| Compound | Symmetry | Functional | Colour parameter L* | a* coordinate in CIELAB color space | CIE b* | Metric chroma C*_ab |
|---|---|---|---|---|---|---|
| Sr2Au4SnSi3 (strontium gold tin silicide) | P-4m2 | DFT-r2SCAN | 73 | 5 | 0.00 | 5 |